Calculated properties

[r²SCAN+rVV10//rev-vdW-DF2] CO2* → CO* + O* on Ru(10-15) with 8.9 × 10¹⁴ O atoms/cm² present beforehand, cell cross-section 1.35 nm^2 (remark: the same calculation in rev-vdW-DF2 missed its lab check on clean surfaces' barriers; the layer rearranges into a higher form than its reference, and a lower one may exist; the barrier may be too high, as the path starts above the reactants' lowest state; the search may have missed a lower arrangement of the layer): transition-state energy relative to the separately adsorbed products = 0.94 eV
[rev-vdW-DF2] the reaction Si2H6* → SiH3SiH2* + H* on Si-terminated C54-TiSi2(111) precovered with 10.3 Cl per nm², 1.36 nm² cell (remark: this method missed its lab check on clean surfaces' barriers; the surface itself rearranges; the layer rearranges into a lower form than its reference; an adsorbed state may be short-lived; the layer rearranges into a higher form than its reference, and a lower one may exist; the layer has a lower arrangement that the search missed; the barrier may be too high, as the path starts above the reactants' lowest state; counts from the reactant's rearranged layer; the top may be too high, as its layer is in a higher form than the reactant's; may include a further rebuilding of the surface): transition-state energy relative to the separately adsorbed products = 1.84 eV
[RPBE//rev-vdW-DF2] splitting of adsorbed H2 into 2 adsorbed hydrogen atoms on the rhodium (111) surface carrying 3.0 PF3 species per square nanometer, cell cross-section 1.01 nm^2: transition-state energy relative to the separately adsorbed products = 0.49 eV, ETS relative to the gas-phase reactant = -0.19 eV, TS energy shift, covered minus clean surface, gas-referenced = 0.01 eV
[optB88-vdW//rev-vdW-DF2] MoOCl4* dissociation to MoOCl3* + Cl* on O/Mo(110) with 5.3 O atoms/nm², cell cross-section 1.12 nm^2 (remark: the same calculation in rev-vdW-DF2 missed its lab check on clean surfaces' barriers; it may split as it lands; the layer rearranges into a higher form than its reference, and a lower one may exist): transition-state energy relative to the separately adsorbed products = 0.89 eV
[optB88-vdW//rev-vdW-DF2] AlH(CH3)2* dissociation to Al(CH3)2* + H* over Cu-precovered (21.9 nm⁻²), Al-terminated θ-CuAl2(001), cell cross-section 1.46 nm^2 (remark: the same calculation in rev-vdW-DF2 missed its lab check on clean surfaces' barriers; the surface itself rearranges; the layer rearranges into a lower form than its reference; an adsorbed state may be short-lived; the layer has a lower arrangement that the search missed; the barrier may be too high, as the path starts above the reactants' lowest state; counts from the reactant's rearranged layer; the layer is metastable; the products may have a lower form, or attract; the top lies below the separated reactants or products): transition-state energy relative to the separately adsorbed products = -0.67 eV
[RPBE//rev-vdW-DF2] bond-breaking step NH3* → NH2* + hydrogen adatom on iridium (111) with a preadsorbed NH density of 7.8 nm⁻², cell cross-section 1.03 nm^2: transition-state energy relative to the separately adsorbed products = 0.80 eV, ETS relative to the gas-phase reactant = 1.37 eV, TS energy shift, covered minus clean surface, gas-referenced = 0.73 eV
[r²SCAN+rVV10//rev-vdW-DF2] the reaction SiF4* → SiF3* + F* on Si-terminated tetragonal MoSi2(112) precovered with 7.3 Si per nm², 1.24 nm² cell (remark: the same calculation in rev-vdW-DF2 missed its lab check on clean surfaces' barriers; the surface itself rearranges; the layer rearranges into a lower form than its reference; the search may have missed a lower arrangement of the layer): transition-state energy relative to the separately adsorbed products = 1.56 eV
[RPBE//rev-vdW-DF2] the reaction AlH(CH3)2* → Al(CH3)2* + H* on Al/Ni-terminated NiAl(110) precovered with 12.8 Al per nm², 0.94 nm² cell (remark: an adsorbed state may be short-lived; the surface itself rearranges; the top lies below the separated reactants or products): transition-state energy relative to the separately adsorbed products = -0.11 eV
[rev-vdW-DF2] the reaction CoCp(CO)2* → Co(cyclo[CCHCHCHCH])(CO)2* + H* on Si-terminated CoSi2(111) precovered with 1.3 Co(Cp) per nm², 1.49 nm² cell (remark: this method missed its lab check on clean surfaces' barriers): transition-state energy relative to the separately adsorbed products = 0.83 eV, ETS relative to the gas-phase reactant = -0.47 eV